Task: estimate the HSE06 + SOC result for the junction between In₀.₁₈₇₅Al₀.₈₁₂₅P₀.₁₂₅Sb₀.₈₇₅ and InAs on InAs(001).
Answer: conduction band offset E_c(InAs) − E_c(In₀.₁₈₇₅Al₀.₈₁₂₅P₀.₁₂₅Sb₀.₈₇₅) -1.326 eV, valence band offset E_v(In₀.₁₈₇₅Al₀.₈₁₂₅P₀.₁₂₅Sb₀.₈₇₅) − E_v(InAs) 0.267 eV, calculated energy gap of In₀.₁₈₇₅Al₀.₈₁₂₅P₀.₁₂₅Sb₀.₈₇₅ 1.359 eV and calculated energy gap of InAs 0.300 eV

Task: estimate the DFT-r2SCAN result for Ni₂Si/Si(110), with Hf segregation.
Answer: interface energy per unit area 0.75 J/m²

Q: What does r2SCAN+rVV10 give for monoclinic Pt₃Si(110) on monoclinic La₂SiO₅(010)?
A: The smallest cross-interface atomic separation is 1.68 Å and the interfacial dipole energy is 1.66 eV.

Q: What does r2SCAN+rVV10 give for HfO₂(210) [Pca2₁] on hexagonal Ti(0001) (remark: this method missed its lab check)?
A: The clamped-ion relative permittivity of the film in the thickness direction is 4.69.

Q: What does DFT-r2SCAN give for Ag₃Sn/Ge(100)?
A: The interface energy per unit area is 0.71 J/m².

Q: What does r2SCAN with HSE06 band edges give for the CrTi/a-HfO₂ interface (remark: a learned potential made the glass; doubtful)?
A: The p-type SBH is 4.251 eV.

Task: estimate the r2SCAN+rVV10 with HSE06 band edges result for the orthorhombic YAlO₃(001)/trigonal SrSb₂O₆(101̄1) interface.
Answer: valence band offset E_v(YAlO₃) − E_v(SrSb₂O₆) 1.22 eV and conduction band offset E_c(YAlO₃) − E_c(SrSb₂O₆) 3.72 eV

Task: estimate the r2SCAN+rVV10 with HSE06 band edges result for the cubic SrF₂(110)/orthorhombic As₂O₅(100) interface.
Answer: valence band offset E_v(SrF₂) − E_v(As₂O₅) -0.38 eV and conduction band offset E_c(SrF₂) − E_c(As₂O₅) 4.90 eV

Task: estimate the DFT-r2SCAN result for TaC/β-Ga₂O₃(100).
Answer: interface energy per unit area 0.94 J/m²

Q: What does r2SCAN+rVV10 with HSE06 band edges give for the rhombohedral Ba₃Nb₂O₈(0001)/cubic SnF₃(111) interface?
A: The valence band offset E_v(Ba₃Nb₂O₈) − E_v(SnF₃) is -0.57 eV and the conduction band offset E_c(Ba₃Nb₂O₈) − E_c(SnF₃) is 1.65 eV.

Q: What does HSE06 + SOC give for the junction between Zn₀.₈₇₅Mg₀.₁₂₅S₀.₉₃₇₅Te₀.₀₆₂₅ and AlP on AlP(110)?
A: The valence band offset E_v(Zn₀.₈₇₅Mg₀.₁₂₅S₀.₉₃₇₅Te₀.₀₆₂₅) − E_v(AlP) is -0.380 eV, the calculated energy gap of Zn₀.₈₇₅Mg₀.₁₂₅S₀.₉₃₇₅Te₀.₀₆₂₅ is 2.902 eV and the calculated energy gap of AlP is 2.250 eV.

Q: What does r2SCAN+rVV10 give for Bi(0001) on HfO2(110) (polar orthorhombic hafnia structure)?
A: The interfacial separation is 2.35 Å.

Task: estimate the r2SCAN with hybrid band edges result for amorphous Ta0.7Y0.3O2.2 on 4H-SiC (remark: a learned potential made the glass).
Answer: VBO (hole barrier) 2.399 eV

Q: What does r2SCAN with HSE06 band edges give for RhBi on AlGaN2(0001) (remark: this method failed its lab check)?
A: The n-type SBH is 1.14 eV and the p-type SBH is 3.05 eV.

Task: estimate the r2SCAN with HSE06 band edges result for Ti₃Rh₅/AlAs(110) (remark: this method failed its lab check).
Answer: n-type SBH 0.88 eV and p-type SBH 1.11 eV

Task: estimate the r2SCAN+rVV10 result for cubic K₃AuO(110) on orthorhombic FeP₂(010).
Answer: work of separation per unit area 0.49 J/m², smallest cross-interface atomic separation 3.13 Å and interfacial dipole energy -3.41 eV